optB88-vdW//rev-vdW-DF2 gives Cu(111) with an adlayer of I atoms (A = 0.9 nm²) an adsorbate formation energy averaged over the layer, 1.1 nm⁻², with the chemical potential set by I2(g) of -1.72 eV, an adsorbate formation energy averaged over the layer, 2.2 nm⁻², with the chemical potential set by I2(g) of -1.74 eV, an adsorbate formation energy averaged over the layer, 3.3 nm⁻², with the chemical potential set by I2(g) of -1.75 eV, an adsorbate formation energy averaged over the layer, 4.4 nm⁻², with the chemical potential set by I2(g) of -1.75 eV, an adsorbate formation energy averaged over the layer, 5.5 nm⁻², with the chemical potential set by I2(g) of -1.64 eV and an adsorbate formation energy averaged over the layer, 6.7 nm⁻², with the chemical potential set by I2(g) of -1.48 eV.
PBEsol ΔSCF on r2SCAN+rVV10 geometries predicts that a C atom (bonded to 3 H and C) of intact adsorbed SiMe3(OEt) on Al2O3 (amorphous, 7.2 surface OH per nm²) (areal coverage of 0.90 per square nanometer) (remark: not checked against measurements; one small patch, and a learned potential made the glass; the surface is metastable, as it has a lower form) has a core-level C 1s binding-energy shift (relative to C bonded to 3 H and C in gaseous SiMe3(OEt)) of -0.10 eV.
ωB97M-V//r2SCAN+rVV10 predicts that the ligand transfer F* + Si(CH3)4 → CH3* + SiF(CH3)3, which hands CH3 to a top Hf atom (originally bonded to 6 F) on amorphous HfF4 (cell area 1.39 nm²) (remark: not checked against measurements; one site of one small amorphous model) has an initial-state adsorption energy E_ads (negative values indicate binding) of -0.53 eV, a ΔE_rxn (separated reactants → separated products) of 0.63 eV, an energy change from the separated reactants to the products as adsorbed, desorption not included of -0.41 eV and an energy change on desorption of the gaseous product of 1.04 eV.
LAK ΔSCF on r2SCAN geometries predicts that an O atom (of a hydroxyl; neighbours Zn at 1.99 Å (which has 4 O), In at 2.26 Å (6 O), In at 2.47 Å (4 O); H at 0.969 Å; 0.97 Å from the defect) at interstitial H (charge -1; as a hydroxyl; nearest metals Zn at 2.2 Å, In at 2.5 Å, In at 2.6 Å, Ga at 2.7 Å and Zn at 2.7 Å) in amorphous oxide with a metal composition of In:Ga:Zn = 2:2:1 (remark: a learned potential made the glass; metals trap two of the electrons, and in HSE06 such forms are almost never as stable as charge +1; includes a lasting rearrangement of the glass; without the cell's charged background, about 0.2 eV higher per unit of positive charge) has a ΔBE(O 1s) relative to the O mean in the defect-free film of 1.83 eV.
scalar-relativistic r2SCAN predicts that an isolated system of one neutral sulfur atom and one neutral titanium atom (lowest electronic state found, relative to the separated-atom limit) (remark: not checked against measurements; r2SCAN's free Ti atom has a configuration that isn't the lowest in CCSD(T)) has an E_int at R = 0.8 Å of 186.6 eV, an E_int at R = 0.9 Å of 113.2 eV, an E_int at R = 1 Å of 69.44 eV, an E_int at R = 1.1 Å of 43.93 eV, an E_int at R = 1.2 Å of 27.97 eV and an E_int at R = 1.3 Å of 17.27 eV.
r2SCAN ΔSCF gives a Ga atom (with a share of the trapped electrons; neighbours O at 1.85, 1.88 and 1.93 Å; nearest metal Ga at 2.64 Å; 1.61 Å from the defect) at an O vacancy (charge 0; the missing O was bonded to 3 Ga; nearest metals Ga at 1.4 Å, Ga at 1.6 Å, Ga at 2.3 Å, Zn at 3.2 Å and Ga at 3.3 Å) in gallium zinc oxide (amorphous, 2 Ga per 1 Zn) (remark: not checked against measurements; a learned potential made the glass) a ΔBE(Ga 2p) relative to the Ga mean in the defect-free film of -0.64 eV.
transition-state theory on rev-vdW-DF2//r2SCAN+rVV10 gives the reaction H* + H* → H2(g) (recombinative desorption) at the two atoms of one dimer (Si-H and Si-H) on otherwise clean Si(001)-2x1 strained in plane by +1.5% (surface supercell of 2.44 nm²) (remark: r2SCAN+rVV10 missed its lab check on barriers) a log10 of k in 1/s for the activated step at a temperature of 400 °C of -3.3, a log10 of k in 1/s for the activated step at a temperature of 600 °C of 0.5, a log10 of k in 1/s for the activated step at a temperature of 800 °C of 3.0 and a log10 of k in 1/s for the activated step at a temperature of 1000 °C of 4.7.
transition-state theory on HSE06-D3(BJ)//r2SCAN+rVV10 gives bis(ethylbenzene)molybdenum adsorbed on a full inhibitor layer of acetic acid (bound by AcOH + OH* → C2H3O2* + H2O; 3.4 per nm²), less one molecule per cell, on a-SiO2 with an OH site density of 4.1 sites/nm² (supercell area of 1.45 nm²) (remark: not checked against measurements; a structure isn't fully relaxed; one patch of a glass that a learned potential made; the slab has a lower form; with estimated vibrations) a log10 of the molecular desorption rate constant in s⁻¹ at 150 °C of 11.2 and a log10 of the molecular desorption rate constant in s⁻¹ at 250 °C of 12.6.